{"formula": "amorphous InGaZnO4 (cooled at 3 K/ps)", "case": "O atom (neighbours Ga at 1.87 Å (which has 5 O), Zn at 1.91 Å (4 O), In at 2.05 Å (5 O); 2.52 Å from the defect) at interstitial H (charge 0; as H on metal; nearest metals Zn at 1.8 Å, Ga at 2.7 Å, Zn at 2.8 Å, Ga at 3.1 Å and Ga at 3.2 Å)", "xc": "LAK on r²SCAN geometries", "remark": "a learned potential made the glass; this form is never the stable one in HSE06", "isotropic ¹⁷O hyperfine coupling [MHz]": -29.3, "principal ¹⁷O hyperfine value (smallest in size) [MHz]": -18.6, "principal ¹⁷O hyperfine value (middle in size) [MHz]": -19.2, "principal ¹⁷O hyperfine value (largest in size) [MHz]": -50.2}